Calculated properties

4H-SiC (space group P6_3mc), interstitial ruthenium (Ru(i)) by r²SCAN with HSE06 band edges -> luminescence band width at 300 K for capture of a hole by the defect with charge +1 0.39 eV
alpha-ZnP2O6 (space group C2/c), oxygen vacancy (V(O)), site 8f at 0.15 0.49 0.46 by r²SCAN with HSE06 band edges (remark: further charges may be stable) -> luminescence band width at 300 K for capture of a hole by the defect with charge -1 0.87 eV
Sr2ZnN2 (space group I4/mmm), zinc on the nitrogen site (Zn(N)) by r²SCAN with HSE06 band edges -> luminescence band width at 300 K for capture of a hole by the defect with charge 0 0.36 eV
rhombohedral YOF, yttrium self-interstitial (Y(i)) by hybrid DFT (HSE06) -> luminescence band width at 300 K for capture of a hole by the defect with charge +2 0.61 eV
Li4GeO4 (space group Cmcm), oxygen vacancy (V(O)), site 8f at 0 0.2 0.51 by r²SCAN with HSE06 band edges (remark: further charges may be stable) -> FWHM at 300 K of the luminescence from electron capture by a centre of charge +1 0.75 eV
SrBiO2Br (space group Cmcm), thulium substitutional on bismuth (Tm(Bi)) by r²SCAN with HSE06 band edges -> FWHM at 300 K of the luminescence from electron capture by a centre of charge +1 0.74 eV
Y4GeO8 (space group Pnma), germanium on the yttrium site (Ge(Y)), site 8d at 0.1 0.01 0.53 by r²SCAN with HSE06 band edges -> luminescence band width at 300 K for capture of a hole by the defect with charge -1 0.72 eV
stannite Cu2CdSnS4 (space group I-42m), Sn on Cu's site by r²SCAN with HSE06 band edges (remark: further charges may be stable) -> FWHM at 300 K of the luminescence from electron capture by a centre of charge +2 0.34 eV
Cs2HfF6 (space group P-3m1), Al on Hf's site by r²SCAN with HSE06 band edges (remark: further charges may be stable) -> FWHM at 300 K of the luminescence from electron capture by a centre of charge 0 0.99 eV
BaAg2MgV2O8 (space group P-3), interstitial H by r²SCAN with HSE06 band edges -> luminescence band width at 300 K for capture of a hole by the defect with charge 0 0.65 eV
Y6WO12 (space group R-3), yttrium vacancy (V(Y)) by r²SCAN with HSE06 band edges -> FWHM at 300 K of the luminescence from electron capture by a centre of charge -2 0.67 eV
AgHg2AlS4 (space group I-42m), nickel substitutional on aluminum (Ni(Al)) by r²SCAN with HSE06 band edges (remark: further charges may be stable) -> luminescence band width at 300 K for capture of a hole by the defect with charge -1 0.28 eV
dolomite CaMg(CO3)2 (space group R-3), F on O's site by r²SCAN with HSE06 band edges -> luminescence band width at 300 K for capture of a hole by the defect with charge 0 1.09 eV
ScAlO3 perovskite (space group Pnma), Si on Al's site by r²SCAN with HSE06 band edges (remark: further charges may be stable) -> luminescence band width at 300 K for capture of a hole by the defect with charge 0 0.63 eV
Mg2CdTe3 (space group Cc), lithium substitutional on magnesium (Li(Mg)), site 4a at 0.0 0.25 0.5 by r²SCAN+rVV10 with HSE06 band edges (remark: further charges may be stable) -> FWHM at 300 K of the luminescence from electron capture by a centre of charge 0 0.37 eV
beta-Mg2V2O7, oxygen vacancy (Vac(O)), site 2i at 0.32 0.26 0.23 by DD-RSH-CAM (remark: further charges may be stable) -> FWHM at 300 K of the luminescence from electron capture by a centre of charge +2 0.91 eV
BaZn2(AsO4)2 (space group P21/c), K on Ba's site by r²SCAN with HSE06 band edges -> FWHM at 300 K of the luminescence from electron capture by a centre of charge 0 0.69 eV
MgZnTe2 (space group I-42d), Zn vacancy by r²SCAN+rVV10 with HSE06 band edges (remark: further charges may be stable) -> FWHM at 300 K of the luminescence from electron capture by a centre of charge -1 0.34 eV
Rb5LiO2Te (space group P4/mmm), nickel substitutional on lithium (Ni(Li)) by r²SCAN+rVV10 with HSE06 band edges (remark: further charges may be stable; Its formation energy is below zero at every Fermi level, so either the crystal takes up this defect in bulk, or a competing phase that would limit it isn't listed) -> luminescence band width at 300 K for capture of a hole by the defect with charge 0 0.46 eV
α-PbO2-type GeO2, oxygen self-interstitial (O(i)) by r²SCAN with HSE06 band edges (remark: further charges may be stable) -> FWHM at 300 K of the luminescence from electron capture by a centre of charge +1 0.75 eV
KErO2 (space group R-3m), erbium self-interstitial (Er(i)) by r²SCAN with HSE06 band edges (remark: further charges may be stable) -> luminescence band width at 300 K for capture of a hole by the defect with charge +2 0.67 eV
LiNbO2 (space group P63/mmc), interstitial H by r²SCAN with HSE06 band edges -> luminescence band width at 300 K for capture of a hole by the defect with charge 0 0.42 eV
Ga2GeO5 (space group Cmcm), magnesium substitutional on gallium (Mg(Ga)) by r²SCAN with HSE06 band edges (remark: further charges may be stable) -> FWHM at 300 K of the luminescence from electron capture by a centre of charge 0 0.75 eV
B-Ta2O5 (space group C2/c), O vacancy, site 8f at 0.11 0.45 0.97 by DD-RSH-CAM (remark: further charges may be stable) -> luminescence band width at 300 K for capture of a hole by the defect with charge +1 0.74 eV
MgTe2O5 (space group Pbcn), oxygen vacancy (V(O)), site 8d at 0.19 0.21 0.18 by r²SCAN with HSE06 band edges (remark: further charges may be stable) -> FWHM at 300 K of the luminescence from electron capture by a centre of charge +2 0.68 eV
shandite Co3InSnS2, cobalt vacancy (V(Co)) by r²SCAN with HSE06 band edges (remark: further charges may be stable) -> luminescence band width at 300 K for capture of a hole by the defect with charge -1 0.19 eV
strontianite (SrCO3) (space group Pnma), Na on Sr's site by r²SCAN with HSE06 band edges (remark: further charges may be stable) -> FWHM at 300 K of the luminescence from electron capture by a centre of charge 0 0.70 eV
GeS2 (space group I-42d), sulfur on the germanium site (S(Ge)) by r²SCAN with HSE06 band edges -> luminescence band width at 300 K for capture of a hole by the defect with charge -1 0.51 eV
MgSiAsP (space group Cc), silicon vacancy (V(Si)) by r²SCAN with HSE06 band edges (remark: further charges may be stable) -> FWHM at 300 K of the luminescence from electron capture by a centre of charge +1 0.43 eV
Ba2LaSbO6 (space group R-3), magnesium substitutional on lanthanum (Mg(La)) by r²SCAN with HSE06 band edges -> FWHM at 300 K of the luminescence from electron capture by a centre of charge 0 0.65 eV
Ti3W(PO4)6 (space group R3), F on O's site, site 9b at 0.02 0.82 0.05 by r²SCAN with HSE06 band edges (remark: further charges may be stable) -> luminescence band width at 300 K for capture of a hole by the defect with charge 0 0.72 eV
CuAlCl4 (space group P-42c), magnesium substitutional on copper (Mg(Cu)) by r²SCAN with HSE06 band edges -> luminescence band width at 300 K for capture of a hole by the defect with charge -1 0.58 eV